Simulation summary

## barium scandium iron oxide Ba2ScFeO6 (P4/mmm), spiral order, spins rotating in 120° steps
DFT (PBEsol) results
remark: doubtful
energy relative to the parallel start: 85.47 meV per Fe atom

## hcp iron, magnetic ordering: UUD
r2SCAN meta-GGA results
remark: doubtful
energy relative to the parallel start: 185.9 meV per Fe atom

## intermetallic TaFe (Pm-3m), spin arrangement: tetrahedral
DFT (PBEsol) results
remark: doubtful
energy relative to the parallel start: 58.48 meV per Fe atom

## intermetallic FeRhPd2 (P4/mmm), spiral order, spins rotating in 120° steps
DFT (PBEsol) results
remark: doubtful
energy relative to the parallel start: 49.63 meV per Fe atom

## iron palladium antimonide FePdSb (P4/nmm), uudd state
HSE12 results
remark: doubtful
energy relative to the parallel start: 161.1 meV per Fe atom

## Zr2VFe3 (R-3m), spins up-up-down
WC results
remark: doubtful: it includes the strain energy of another functional's geometry
energy relative to the parallel start: 45.14 meV per Fe atom

## intermetallic FeIn (P6/mmm), magnetic ordering: UUD
r2SCAN meta-GGA results
remark: doubtful
energy relative to the parallel start: 252.3 meV per Fe atom

## sodium iron hydride NaFeH3 (P63/mmc), spiral order, spins rotating in 90° steps
DFT (PBEsol) results
remark: doubtful
energy relative to the parallel start: 80.23 meV per Fe atom